First-principles data

- InGa3Se3S, sheet: rVV10 VBM depth below vacuum 5.98 eV
- rhombohedral B5P2AsSb2 [R3m, #160]: HSE06 hybrid DFT computed Eg 1.00 eV
- tetragonal SrMgAu5 [I-4m2, #119], (100) facet, film thickness 7.1 Å: HSE12 computed Eg 0.00 eV
- D019 WIr3 [P6_3/mmc, #194], Zr substitutional on W, on 1 of 6 sublattice sites: N12 N(E) within ~0.4 eV of EF 0.526 states/eV per atom
- Zr3ZnIn2 [P4/mmm], neutral Zn vacancy, 24-atom cell, from the pure elements: optPBE-vdW (remark: doubtful: it includes the strain energy of another functional's geometry) formation enthalpy 1.91 eV
- Ba2YCu4O8 [Cmmm], Co substituting for Cu (site 1 of 2), 12.5% Co: r2SCAN+rVV10 (remark: doubtful: the cells may be in different spin or electronic states, so their differences needn't come from the stated change) N(E) within ~0.4 eV of EF 0.152 states/eV per atom
- orthorhombic NiPt2AgCu4 [Pmm2, #25]: SevenNet-l3i5 (machine-learned potential) formation enthalpy -0.04 eV/atom
- HfNb6Mo2, (001)-oriented slab, about 9 Å thick, orientation given in the ordered crystal's axes, with tantalum in place of the outermost niobium: MS-B86bl vacuum work function 3.58 eV
- orthorhombic HgZnSSe [P222_1, #17], (110) facet, film thickness 8.1 Å: WC computed Eg 1.30 eV
- Ru3CoRh2Al6 [Cmmm], Pt substituting for Co, 1 in 4: r2SCAN meta-GGA lattice parameter a 4.197 Å, b-axis lattice constant 12.59 Å, c lattice constant 5.930 Å, doped-site bond distance d_avg, averaged over the 8 nearest neighbours 2.629 Å, relative change in volume per atom 0.782 %
- hexagonal Sc2Ru12P7 [P-6, #174], neutral vacancy on the Sc sublattice (15-fold site), 42-atom supercell: HSE06 hybrid DFT N(E) within ~0.4 eV of EF 0.380 states/eV per atom
- Ni [Fm-3m], neutral Ni interstitial, 27-atom cell: r2SCAN meta-GGA N(E) within ~0.4 eV of EF 1.185 states/eV per atom, near-EF spin polarization -73.90 %, net spin magnetisation per cell 19.82 μ_B, maximum local spin moment 0.736 μ_B
- In8P3As2Sb3 [Cm], neutral In vacancy (site 8 of 8), 48-atom cell: r2SCANh (remark: doubtful: the moment doesn't fit the electron count, so bands are partly filled on this k-mesh) computed HOMO-LUMO gap 0.000 eV, net spin magnetisation per cell 1.5 μ_B, maximum local spin moment 0.251 μ_B
- tetragonal ScTi2PtN [I4/mcm, #140], neutral vacancy on the Pt sublattice, 30-atom supercell: optB88-vdW N(E) within ~0.4 eV of EF 0.674 states/eV per atom
- monoclinic SrCuTaS4 [P2_1/m, #11]: DFT (PBEsol) formation enthalpy -1.10 eV/atom
- Sr2Ag3Au3Ga8 [Immm]: mBEEF N(E) within ~0.4 eV of EF 0.356 states/eV per atom
- Heusler MnRh2Al, Ni substitutional on Mn, on 1 of 8 sublattice sites: BEEF-vdW (remark: doubtful: it includes the strain energy of another functional's geometry) energy of substitution 0.61 eV
- orthorhombic UFeSi [Pnma, #62], (010) facet, film thickness 3.8 Å: r2SCAN meta-GGA mean NN distance 2.141 Å, slab thickness between the outermost nuclei 2.670 Å, closest atom–atom distance 2.024 Å
- orthorhombic HfAuN [Pmmn, #59], (010) facet, film thickness 10.1 Å: HSE06 hybrid DFT vacuum work function 3.92 eV
- Bi5Se8 [F-43m]: DFT-LDA minimum optical phonon frequency ω_min at the Γ point (imaginary modes negative) 26.81 cm^-1
- tetragonal MgAuZn2 [I-4m2, #119], (100) facet, film thickness 8.1 Å: HSEsol+SOC (remark: doubtful: it includes the strain energy of another functional's geometry) E_surf 1.10 J m-2
- Ni4Au2Cu2Ag [Cm]: DFT (PBEsol) magnetization M 0.10 μB per atom
- trigonal Ba3Hf2MnO9 [P-3m1, #164], neutral interstitial Li, 30-atom supercell: HSE06 hybrid DFT computed largest eigenvalue gap in the neighborhood of the Fermi level 2.563 eV, computed HOMO-LUMO gap 2.563 eV, net spin magnetisation per cell 7 μ_B, maximum local spin moment 3.462 μ_B
- orthorhombic CdHg3STe3 [Amm2, #38]: HSE06 hybrid DFT computed largest eigenvalue gap in the neighborhood of the Fermi level 0.233 eV, computed HOMO-LUMO gap 0.233 eV